DFT results

Within HISS, the (010) surface of Pb3CdSeTe3 [Amm2, no. 38] (13.2 Å thick) (remark: doubtful: it includes the strain energy of another functional's geometry) is found to have a surface energy of 0.4 J/m².